Simulation summary

Q: What does rev-vdW-DF2 give for In1 Rh3 (space group I4/mmm, no. 139)?
A: The DOS within ~0.2 eV of E_F is 1.054 states/eV per atom and the mean Fermi speed is 1.894 10⁵ m/s.